First-principles data

Within PBEsol (partly with r2SCAN force constants) + T-matrix and Boltzmann transport, Fe on B's site in BN (F-43m) (neutral, 5 unpaired electrons, 1e20 defects/cm³, 300 K, relaxation-time approximation) (remark: the same calculation in r2SCAN missed its lab check; leaves out scattering by the defect's spin or reorientation) is found to have a phonon frequency (below which 50% of the heat is carried) of 10 THz and a phonon mean free path (below which 50% of the heat is carried) of 94 nm.
Substitutional Y in germanium (q = +1, Y relaxed off-site, no electron–phonon scattering, defect density 1e20 cm⁻³, T = 300 K, relaxation time approximation) was studied in r2SCAN + T-matrix and Boltzmann transport (remark: this method missed its lab check on dopants that give free carriers; rough, as an atom is too loosely held to be harmonic; sensitive to a small gap between the defect's levels), where its phonon frequency (below which 50% of the heat is carried) equals 1.3 THz and its phonon mean free path (below which 50% of the heat is carried) equals 120 nm.
Within PBEsol (partly with r2SCAN force constants) + T-matrix and Boltzmann transport, Ta incorporated on the C sublattice in 3C-carborundum (F-43m, no. 216) (q = +1, Ta relaxed off-site, no electron–phonon scattering, defect density 1e20 cm⁻³, T = 300 K, relaxation time approximation) (remark: the same calculation in r2SCAN missed its lab check on dopants that give free carriers; the defect's scattering is probably a little low; may not be converged in the phonon mesh; from a small supercell, whose images affect the defect strongly) is found to have a phonon frequency (below which 50% of the heat is carried) of 2.5 THz and a phonon mean free path (below which 50% of the heat is carried) of 210 nm.
Nb incorporated on the Al sublattice in α-aluminum(III) oxide (charge state -1, 3 unpaired electrons, free-carrier scattering neglected, defect concentration 1 × 10²⁰ cm⁻³, T = 300 K, RTA) was studied in HSE06 (partly with r2SCAN force constants) + T-matrix and Boltzmann transport (remark: the same calculation in r2SCAN missed its lab check on dopants that give free carriers; the defect's scattering is probably a little low; leaves out scattering by the defect's spin or reorientation), where its phonon frequency (below which 50% of the heat is carried) equals 3.9 THz and its phonon mean free path (below which 50% of the heat is carried) equals 43 nm.
Sc incorporated on the Ga sublattice in beta-gallium sesquioxide (C2/m, no. 12) (1×10²⁰ cm⁻³ neutral defects on octahedrally coordinated Ga sites, at 300 K within the relaxation time approximation) was studied in r2SCAN + T-matrix and Boltzmann transport (remark: this method missed its lab check), where its phonon frequency (below which 50% of the heat is carried) equals 2.3 THz and its phonon mean free path (below which 50% of the heat is carried) equals 80 nm.
C incorporated on the Al sublattice in aluminium nitride (neutral, off-center C, 1 unpaired electron, defect concentration 1×10²⁰ cm⁻³, 300 K, RTA) was studied in HSE06 (partly with r2SCAN force constants) + T-matrix and Boltzmann transport (remark: the same calculation in r2SCAN missed its lab check; leaves out scattering by the defect's spin or reorientation), where its phonon frequency (below which 50% of the heat is carried) equals 3.6 THz and its phonon mean free path (below which 50% of the heat is carried) equals 540 nm.
Within PBEsol (partly with r2SCAN force constants) + T-matrix and Boltzmann transport, substitutional Ag in elemental silicon (defects of charge +1 at 1×10²⁰ cm⁻³, 300 K, single-mode relaxation time approximation, no scattering by free electrons or holes) (remark: the same calculation in r2SCAN missed its lab check on dopants that give free carriers; may not be converged in the phonon mesh; rough, as its electronic state depends on the k-points; the force constants are rough; sensitive to a small gap between the defect's levels) is found to have a phonon frequency (below which 50% of the heat is carried) of 2.7 THz and a phonon mean free path (below which 50% of the heat is carried) of 61 nm.
Within PBEsol (partly with r2SCAN force constants) + T-matrix and Boltzmann transport, V_P in zinc-blende boron monophosphide (defects of charge +1 at 1×10²⁰ cm⁻³, 300 K, single-mode relaxation time approximation, no scattering by free electrons or holes) (remark: the same calculation in r2SCAN missed its lab check on dopants that give free carriers; from a small supercell, whose images affect the defect strongly; a lower structure may have been missed; this charge state may not be the stable one) is found to have a phonon frequency (below which 50% of the heat is carried) of 2.7 THz and a phonon mean free path (below which 50% of the heat is carried) of 790 nm.
Sb incorporated on the Ga sublattice in IGZO (R3m, no. 160) (ordered model, q = +2, n_def = 1×10²⁰ cm⁻³, T = 300 K, BTE-RTA without phonon-carrier scattering) was studied in r2SCAN + T-matrix and Boltzmann transport (remark: this method missed its lab check on dopants that give free carriers; the defect's scattering is probably a little low; the real, disordered material conducts heat much less well), where its phonon frequency (below which 50% of the heat is carried) equals 1.6 THz and its phonon mean free path (below which 50% of the heat is carried) equals 230 nm.
Vanadium incorporated on the Hf sublattice in monoclinic hafnium(IV) oxide (P2_1/c, no. 14) (defects of charge +1 at 1×10²⁰ cm⁻³, 300 K, single-mode relaxation time approximation, no scattering by free electrons or holes) was studied in HSE06 (partly with r2SCAN force constants) + T-matrix and Boltzmann transport (remark: the same calculation in r2SCAN missed its lab check on dopants that give free carriers; the defect's scattering is probably a little low; the host's anharmonic force constants fit less well than usual), where its phonon frequency (below which 50% of the heat is carried) equals 2.2 THz and its phonon mean free path (below which 50% of the heat is carried) equals 25 nm.
Within PBEsol (partly with r2SCAN force constants) + T-matrix and Boltzmann transport, Al on In's site in wurtzite InN (P63mc) (neutral, 1e20 defects/cm³, 300 K, relaxation-time approximation) (remark: the same calculation in r2SCAN missed its lab check; the host's gap nearly or wholly closes in this functional) is found to have a phonon frequency (below which 50% of the heat is carried) of 1.7 THz and a phonon mean free path (below which 50% of the heat is carried) of 360 nm.
Within PBEsol (partly with r2SCAN force constants) + T-matrix and Boltzmann transport, interstitial B in carbon (Fd-3m, no. 227) (1 × 10²⁰ cm⁻³ neutral defects, each with 1 unpaired spin, at 300 K within the RTA) (remark: the same calculation in r2SCAN missed its lab check; leaves out scattering by the defect's spin or reorientation; from a small supercell, whose images affect the defect strongly) is found to have a phonon frequency (below which 50% of the heat is carried) of 5.2 THz and a phonon mean free path (below which 50% of the heat is carried) of 1900 nm.
Within HSE06 (partly with r2SCAN force constants) + T-matrix and Boltzmann transport, Bi incorporated on the As sublattice in gallium monoarsenide (neutral defects, 1 × 10²⁰ cm⁻³, 300 K, RTA) (remark: the same calculation in r2SCAN missed its lab check) is found to have a phonon frequency (below which 50% of the heat is carried) of 2.0 THz and a phonon mean free path (below which 50% of the heat is carried) of 110 nm.
Within PBEsol (partly with r2SCAN force constants) + T-matrix and Boltzmann transport, S incorporated on the O sublattice in magnesium monoxide (neutral defects, 1 × 10²⁰ cm⁻³, 300 K, RTA) (remark: the same calculation in r2SCAN missed its lab check) is found to have a phonon frequency (below which 50% of the heat is carried) of 5.4 THz and a phonon mean free path (below which 50% of the heat is carried) of 37 nm.
Within r2SCAN + T-matrix and Boltzmann transport, Zr incorporated on the In sublattice in indium monoarsenide (defects of charge +1 at 1×10²⁰ cm⁻³, 300 K, single-mode relaxation time approximation, no scattering by free electrons or holes) (remark: this method missed its lab check on dopants that give free carriers; the defect's scattering is probably a little low; the host's gap nearly or wholly closes in this functional) is found to have a phonon frequency (below which 50% of the heat is carried) of 0.97 THz and a phonon mean free path (below which 50% of the heat is carried) of 290 nm.
Mo incorporated on the Ga sublattice in gallium mononitride (defects of charge +3 at 1×10²⁰ cm⁻³, 300 K, single-mode relaxation time approximation, no scattering by free electrons or holes) was studied in HSE06 (partly with r2SCAN force constants) + T-matrix and Boltzmann transport (remark: the same calculation in r2SCAN missed its lab check on dopants that give free carriers; the defect's scattering is probably a little low; from a small supercell, whose images affect the defect strongly), where its phonon frequency (below which 50% of the heat is carried) equals 2.0 THz and its phonon mean free path (below which 50% of the heat is carried) equals 1100 nm.